Compound  Space group  Functional  Remark  Energy of formation [eV per atom]
hexagonal Ta2GaGe  P63/mmc, hexagonal  SOGGA  -  0.05
Fe7Pd  Pmmm  vdW-DF-C09  doubtful: it includes the strain energy of another functional's geometry  0.07